DFT results

formula	space group	functional	mean distance from the Ag site to its 6 nearest neighbours [Å]
Ag2NaInI4	P2/m	r2SCAN	3.097